Calculated properties

With DFT-PBEsol, we obtain for Be2Mg2ZnO5 in Imm2 a formation energy of -2.42 eV per atom.